{"compound": "InGa2AlAs4", "space_group": "P-42m", "method": "optB88-vdW", "formation enthalpy [eV atom⁻¹]": -0.35}